formula, case, method, remark, isotropic ⁶⁷Zn hyperfine coupling constant [MHz], zinc-67 principal hyperfine parameter A of smallest magnitude [MHz], zinc-67 principal hyperfine parameter A of intermediate magnitude [MHz], zinc-67 principal hyperfine parameter A of largest magnitude [MHz]
a-In–Ga–Zn–O with cation ratio In:Ga:Zn = 5:1:3, "Zn atom (neighbours O at 1.95, 1.98, 2.00 and 2.01 Å; H at 1.79 Å; nearest metal Ga at 2.84 Å; 1.79 Å from the defect) at interstitial H (charge 0; as H on metal; nearest metals Zn at 1.8 Å, In at 2.0 Å, In at 2.7 Å, Zn at 2.9 Å and Zn at 3.6 Å)", r²SCAN, a learned potential made the glass; the structure isn't a minimum in HSE06; the isotropic part lacks core polarization; this form is never the stable one in HSE06, -52.2, -39.1, -48.0, -69.6